DFT results

DFT (r2SCAN) run on cubic CeInPt₄ (space group F-43m) (remark: the magnetic order is undecided) finished: net spin moment = 0.0 μB/atom
DFT (r2SCAN) run on tetragonal C₃₉Ca₆Nb₃₄ (space group I4/m) finished: theoretical band gap = 0.0 eV
DFT (r2SCAN) run on (101) tetragonal Co₂FeHf surface (space group P4/mmm) finished: work function Φ = 4.2 eV
r2SCAN+rVV10 run on Cu3Ga3Te4Se2 (space group C2), (40-1) surface finished: surface energy γ = 0.6 J m-2
hybrid DFT (HSE06) run on monoclinic H₅Mo₂N₈O₂Re₃ (space group Cm) finished: theoretical band gap = 0.8 eV
DFT (r2SCAN) run on (100) orthorhombic Ga₂Hf₂Ru₅ surface (space group Cmcm) finished: work function Φ = 4.4 eV
DFT (r2SCAN) run on gamma-Cl₂Zn finished: E_f = -1.4 eV/atom [experimental value: Cl2Zn (tetragonal): formation enthalpy = -415.1 kJ/mol (298 K)]
r2SCAN+rVV10 run on LiBa2AlSi2 (space group P-4m2) finished: E_f = -0.5 eV/atom
DFT (r2SCAN) run on trigonal Au₄C₃Ti₄ (space group P-3m1) finished: net spin moment = 0.0 μB/atom
DFT (r2SCAN) run on PbCd7Cl12F6 (space group P312) finished: shear elastic modulus = 8 GPa, Young modulus = 20 GPa
DFT-PBEsol run on cubic Ce₃NRu₂Zn (space group Fd-3m) finished: ρ_calc = 9.48 g cm⁻³, energy above the convex hull of competing phases = 141 meV/atom, DOS at EF = 1.04 per eV per atom
r2SCAN+rVV10 run on RbPt2IrSe6 (space group C2/m) finished: net spin moment = 0.0 μB/atom